{"formula": "nitrogen substituting for oxygen in amorphous indium gallium zinc oxide (In:Ga:Zn = 10:1:1)", "case": "EF = E_CBM, μ referenced to ½N2 and ½O2", "xc": "DFT-HSE06", "remark": "a learned potential made the glass; not checked against measurements, and a related check on crystals missed; a single hole may be bound too weakly", "standard deviation over sites of the formation energy (charge 0) [eV]": 0.22}
{"formula": "F interstitial in amorphous In-Ga-Zn-O (In:Ga:Zn = 4:2:3)", "case": "Fermi level at the conduction band edge, relative to ½F2", "xc": "DFT-HSE06", "remark": "a learned potential made the glass; not checked against measurements", "standard deviation over sites of the formation energy (charge -1) [eV]": 0.49}
{"formula": "interstitial F in amorphous In-Ga oxide (In:Ga = 1:1)", "case": "Fermi level at the conduction band minimum, against ½F2", "xc": "HSE06 (relaxed in HSE06)", "remark": "a learned potential made the glass; not checked against measurements", "standard deviation over sites of the formation energy (charge -1) [eV]": 0.15}
{"formula": "Cl on O's site in amorphous In-Ga-Zn oxide (In:Ga:Zn = 1:3:2)", "case": "Fermi level at the conduction band minimum, against ½Cl2 and ½O2", "xc": "DFT-HSE06", "remark": "a learned potential made the glass; not checked against measurements", "standard deviation over sites of the formation energy (charge +1) [eV]": 0.30}
{"formula": "amorphous indium gallium oxide (In:Ga = 3:1 in atomic ratio) with interstitial chlorine", "case": "Fermi level at the conduction band edge, relative to ½Cl2", "xc": "DFT-r2SCAN", "remark": "a learned potential made the glass; not checked against measurements", "standard deviation over sites of the formation energy (charge -1) [eV]": 0.21}
{"formula": "O interstitial in amorphous In-Ga-Zn-O (In:Ga:Zn = 5:1:6)", "case": "Fermi level at the conduction band edge, relative to ½O2", "xc": "HSE06 (relaxed in HSE06)", "remark": "a learned potential made the glass; not checked against measurements, and a related check on crystals missed", "standard deviation over sites of the formation energy (charge 0) [eV]": 0.29, "standard deviation over sites of the formation energy (charge -1) [eV]": 0.27, "standard deviation over sites of the formation energy (charge -2) [eV]": 0.33}
{"formula": "O vacancy holding two H in amorphous InGaZnO4 (cooled at 270 K/ps)", "case": "EF = E_CBM, μ referenced to ½O2 and ½H2", "xc": "HISS", "remark": "a learned potential made the glass; not checked against measurements", "standard deviation over sites of the formation energy (charge +2) [eV]": 0.61, "standard deviation over sites of the formation energy (charge 0) [eV]": 0.81}
{"formula": "nitrogen substituting for oxygen in amorphous indium gallium zinc oxide (In:Ga:Zn = 1:4:1)", "case": "EF = E_CBM, μ referenced to ½N2 and ½O2", "xc": "DFT-r2SCAN", "remark": "a learned potential made the glass; not checked against measurements, and a related check on crystals missed; a single hole may be bound too weakly", "standard deviation over sites of the formation energy (charge 0) [eV]": 0.18}
{"formula": "Cl_i in a-In2O3", "case": "Fermi level at the conduction band edge, relative to ½Cl2", "xc": "DD-PBE0", "remark": "a learned potential made the glass; not checked against measurements", "standard deviation over sites of the formation energy (charge -1) [eV]": 0.44}
{"formula": "N-doped amorphous In-Zn-O (one N_O, In:Zn = 1:3)", "case": "EF = E_CBM, μ referenced to ½N2 and ½O2", "xc": "DD-PBE0", "remark": "a learned potential made the glass; not checked against measurements, and a related check on crystals missed", "standard deviation over sites of the formation energy (charge +1) [eV]": 0.53, "standard deviation over sites of the formation energy (charge -1) [eV]": 0.24}
{"formula": "F-doped amorphous In-Ga-O (one F_O, In:Ga = 2:1)", "case": "EF = E_CBM, μ referenced to ½F2 and ½O2", "xc": "DD-PBE0", "remark": "a learned potential made the glass; not checked against measurements; some of its traps are shallow in r2SCAN, and may ionise in a larger cell", "standard deviation over sites of the formation energy (charge -1) [eV]": 0.54}
{"formula": "F interstitial in amorphous In-Ga-Zn-O (In:Ga:Zn = 1:2:1)", "case": "Fermi level at the conduction band edge, relative to ½F2", "xc": "HSE06 (relaxed in HSE06)", "remark": "a learned potential made the glass; not checked against measurements", "standard deviation over sites of the formation energy (charge -1) [eV]": 0.21}
{"formula": "F on O's site in amorphous In-Ga-Zn oxide (In:Ga:Zn = 3:2:1)", "case": "Fermi level at the conduction band minimum, against ½F2 and ½O2", "xc": "DFT-r2SCAN", "remark": "a learned potential made the glass; not checked against measurements; some of its traps are shallow in r2SCAN, and may ionise in a larger cell", "standard deviation over sites of the formation energy (charge -1) [eV]": 0.59}
{"formula": "nitrogen substituting for oxygen in amorphous indium gallium zinc oxide (In:Ga:Zn = 4:1:1)", "case": "EF = E_CBM, μ referenced to ½N2 and ½O2", "xc": "HISS", "remark": "a learned potential made the glass; not checked against measurements, and a related check on crystals missed", "standard deviation over sites of the formation energy (charge +1) [eV]": 0.41, "standard deviation over sites of the formation energy (charge -1) [eV]": 0.29}
{"formula": "N-doped amorphous In-Ga-O (one N_O, In:Ga = 1:2)", "case": "EF = E_CBM, μ referenced to ½N2 and ½O2", "xc": "DFT-r2SCAN", "remark": "a learned potential made the glass; not checked against measurements, and a related check on crystals missed; a single hole may be bound too weakly", "standard deviation over sites of the formation energy (charge 0) [eV]": 0.31}
{"formula": "Cl on O's site in amorphous In-Ga-Zn oxide (In:Ga:Zn = 3:1:1)", "case": "Fermi level at the conduction band minimum, against ½Cl2 and ½O2", "xc": "DFT-r2SCAN", "remark": "a learned potential made the glass; not checked against measurements; the sites that gave a value needn't be typical; some sites trap no further electrons; some of its traps are shallow in r2SCAN, and may ionise in a larger cell", "standard deviation over sites of the formation energy (charge -1) [eV]": 0.75}
{"formula": "F on O's site in amorphous In-Ga-Zn oxide (In:Ga:Zn = 5:1:3)", "case": "Fermi level at the conduction band minimum, against ½F2 and ½O2", "xc": "HISS", "remark": "a learned potential made the glass; not checked against measurements; some sites trap no further electrons; some of its traps are shallow in r2SCAN, and may ionise in a larger cell", "standard deviation over sites of the formation energy (charge -1) [eV]": 0.70}
{"formula": "amorphous indium gallium oxide (In:Ga = 1:5 in atomic ratio) with interstitial oxygen", "case": "Fermi level at the conduction band edge, relative to ½O2", "xc": "DFT-r2SCAN", "remark": "a learned potential made the glass; not checked against measurements, and a related check on crystals missed", "standard deviation over sites of the formation energy (charge 0) [eV]": 0.15, "standard deviation over sites of the formation energy (charge -2) [eV]": 0.40}
{"formula": "N on O's site in amorphous In-Ga-Zn oxide (In:Ga:Zn = 3:1:2)", "case": "Fermi level at the conduction band minimum, against ½N2 and ½O2", "xc": "HISS", "remark": "a learned potential made the glass; not checked against measurements, and a related check on crystals missed", "standard deviation over sites of the formation energy (charge +1) [eV]": 0.56, "standard deviation over sites of the formation energy (charge -1) [eV]": 0.54}
{"formula": "oxygen vacancy in amorphous indium–zinc oxide (In:Zn atomic ratio 1:1)", "case": "Fermi level at the conduction band edge, relative to ½O2", "xc": "HSE06 (relaxed in HSE06)", "remark": "a learned potential made the glass; not checked against measurements", "standard deviation over sites of the formation energy (charge +2) [eV]": 0.65}
{"formula": "an O vacancy holding one H in amorphous In-Zn oxide (In:Zn = 1:5)", "case": "Fermi level at the conduction band minimum, against ½O2 and ½H2", "xc": "DFT-HSE06", "remark": "a learned potential made the glass; not checked against measurements", "standard deviation over sites of the formation energy (charge +1) [eV]": 0.34}
{"formula": "O vacancy with one H inside, in amorphous InZnO (cation ratio In:Zn = 2:1)", "case": "EF = E_CBM, μ referenced to ½O2 and ½H2", "xc": "DFT-r2SCAN", "remark": "a learned potential made the glass; not checked against measurements; some of its traps are shallow in r2SCAN, and may ionise in a larger cell", "standard deviation over sites of the formation energy (charge -1) [eV]": 0.68}
{"formula": "oxygen vacancy in amorphous In–Ga–Zn–O (In:Ga:Zn = 1:3:6)", "case": "Fermi level at the conduction band edge, relative to ½O2", "xc": "DFT-HSE06", "remark": "a learned potential made the glass; not checked against measurements; some of its traps are shallow in r2SCAN, and may ionise in a larger cell", "standard deviation over sites of the formation energy (charge 0) [eV]": 0.27}
{"formula": "F-doped amorphous In-Zn-O (one F_O, In:Zn = 1:2)", "case": "EF = E_CBM, μ referenced to ½F2 and ½O2", "xc": "DD-PBE0", "remark": "a learned potential made the glass; not checked against measurements; some sites trap no further electrons", "standard deviation over sites of the formation energy (charge +1) [eV]": 0.29}